- In7NSb6 (space group R3m): r2SCAN density 5.674 g/cm³, mean distance to the nearest neighbour 2.691 Å, lattice constant a 4.505 Å, lattice constant c 77.35 Å, mean distance from the Sb site to its 4 nearest neighbours 2.808 Å
- HfRu3B (hafnium ruthenium boride) (space group Pm-3m): r2SCAN density 11.95 g/cm³, mean distance to the nearest neighbour 2.215 Å, lattice constant a 4.091 Å, mean distance from the Ru site to its 2 nearest neighbours 2.045 Å
- Ac2YTl3Te6 (space group C2/m): HSE06 density 6.857 g/cm³, mean distance to the nearest neighbour 3.248 Å, lattice constant a 8.128 Å, lattice constant b 14.06 Å, lattice constant c 8.584 Å, β of the conventional cell 108.4 °
- intermetallic Sc3Pt2Mg (space group P4/mmm): r2SCAN density 7.889 g/cm³, mean distance to the nearest neighbour 2.873 Å, lattice constant a 3.385 Å, lattice constant c 10.09 Å, mean distance from the Mg site to its 14 nearest neighbours 3.226 Å
- TlGa3Al2Sb6 (space group P3m1): r2SCAN density 5.461 g/cm³, mean distance to the nearest neighbour 2.686 Å, lattice constant a 4.392 Å, lattice constant c 21.81 Å, mean distance from the Sb site to its 4 nearest neighbours 2.704 Å
- L12 Pt3Mn: r2SCAN density 17.80 g/cm³, mean distance to the nearest neighbour 2.764 Å, lattice constant a 3.909 Å, mean distance from the Pt site to its 12 nearest neighbours 2.764 Å; vs experiment: a = 3.9 Å (cP4)
- TaNbCu3In3 (space group P4mm): r2SCAN density 9.813 g/cm³, mean distance to the nearest neighbour 2.663 Å, lattice constant a 4.100 Å, lattice constant c 8.144 Å, mean distance from the In site to its 12 nearest neighbours 3.039 Å
- HfCo2Cu (space group P4/mmm): r2SCAN density 11.65 g/cm³, mean distance to the nearest neighbour 2.593 Å, lattice constant a 3.829 Å, lattice constant c 3.499 Å, mean distance from the Co site to its 12 nearest neighbours 2.631 Å